compound  space group  system  functional  WF [eV]
(010) AlCa2Si surface  Amm2  film thickness 19.9 Å  PBEsol+D3  3.39
(110) BiAuPd2 surface  Fm-3m  film thickness 7.0 Å  HISS  4.69